Computed values

Si-substituted AlSb (F-43m, 3.12% Si occupancy on the Sb site, 5.4×10²⁰ cm⁻³), ordered neutral dopants, r2SCAN+rVV10 lattice parameters of the pristine host, spin-orbit coupling neglected | r2SCAN (remark: the same calculation in HSE06 missed its lab check) | m*_h,opt: 0.421 m₀ | unscreened plasma energy ħω_p: 1.32 eV
AlP (space group F-43m) doped with Cd to 1.5×10²¹ cm⁻³ (6.25% substitution of Al), periodically repeated neutral dopants, lattice constants fixed at the undoped r2SCAN values, no SOC | TASK on r2SCAN geometries (remark: the same calculation in HSE06 missed its lab check; the mass is rough, as the band is strongly mixed) | m*_h,opt: 0.696 m₀ | unscreened plasma energy ħω_p: 1.74 eV
BP (F-43m) with C on 3.12% of the P sites (1.3×10²¹ cm⁻³), periodic array of neutral dopants, at the undoped r2SCAN lattice, no spin-orbit coupling | TASK on r2SCAN geometries (remark: the same calculation in HSE06 missed its lab check) | m*_h,opt: 0.376 m₀ | unscreened plasma energy ħω_p: 2.21 eV
Si3Ge (space group P-4m2) in which B replaces 1.04% of the Si atoms (3.8×10²⁰ cm⁻³), ordered alloy, neutral dopant array, 4 Si nearest neighbours, unrelaxed cell (undoped r2SCAN lattice), site symmetry -42m, SOC off | r2SCAN (remark: the same calculation in HSE06 missed its lab check; another form is close in energy, and other methods may prefer it) | m*_h,opt: 0.325 m₀ | unscreened plasma energy ħω_p: 1.26 eV
2H-WS2 (P63/mmc) with Sb on 2.08% of the S sites (7.7×10²⁰ cm⁻³), bulk layered crystal, periodic array of neutral dopants, at the undoped r2SCAN+rVV10 lattice, no spin-orbit coupling | LAK on r2SCAN+rVV10 geometries (remark: the same calculation in HSE06 missed its lab check) | m*_h,opt: 0.890 m₀ | unscreened plasma energy ħω_p: 1.09 eV
antimony-doped 2H-MoSe2 (P63/mmc) at a doping level of 6.7×10²⁰ atoms/cm³ (2.08% Se-site substitution), periodically doped bulk layered solid, neutral dopants, cell held at the pristine r2SCAN+rVV10 size and shape, no spin-orbit interaction | TASK on r2SCAN+rVV10 geometries (remark: the same calculation in HSE06 missed its lab check; the sampled k-points may miss some valleys) | m*_h,opt: 1.07 m₀ | unscreened plasma energy ħω_p: 0.931 eV